Simulation summary

Within DFT-r2SCAN, a Zn atom (neighbours O at 1.87 and 1.95 Å; H at 1.96 Å; nearest metal Ga at 2.54 Å; 1.85 Å from the defect) at an O vacancy holding one H (charge 0; as H on metal; the missing O was bonded to 1 Ga and 2 Zn; nearest metals Zn at 1.9 Å, Ga at 1.9 Å, Zn at 2.2 Å, Ga at 2.8 Å and Zn at 2.9 Å) in amorphous InGaZnO4 (remark: a learned potential made the glass; the structure isn't a minimum in HSE06; this form is never the stable one in HSE06) is found to have a net s spin on the atom (in its PAW sphere) of 0.068 electrons, a net p spin on the atom (in its PAW sphere) of 0.069 electrons and a net d spin on the atom (in its PAW sphere) of 0.012 electrons.